A silicon–hydrogen defect pair (Si_{Ga}–H_{i}) in GaAs (charge +1, spin 1/2, about C3v symmetry, nucleus: As with 4 Ga at 2.44 to 2.45 Å, 8.5 Å from the atom with the most spin, mean of 3 alike) was studied in PBEsol on HSE06 geometries (remark: this charge is never the stable one), where its CQ(⁷⁵As) equals 6.70 MHz and its site spin magnetisation (Voronoi-cell integration) equals 0.009 electrons.